First-principles data

Ca2NF [Fd-3m], C on N's site; HSE06; (+1/0) charge transition level above the VBM 1.06 eV; donor ionization energy (+1/0) 1.93 eV; acceptor ionization energy (0/−1) 2.06 eV; (0/−1) charge transition level below the CBM 0.94 eV
Sn0.879Si0.121Se2 [#164], disordered solid solution; r2SCAN+rVV10; formation energy per atom -0.43 eV/atom